Computed values

GaPdY2 (Amm2); MACE-MPA-0 (machine-learned potential); enthalpy of formation -0.77 eV per atom